Computed values

DFT-LDA run on ordered PbS₀.₂Te₀.₈ (C2/m) finished: directionally averaged hole effective mass (harmonic mean) = 0.104 mₑ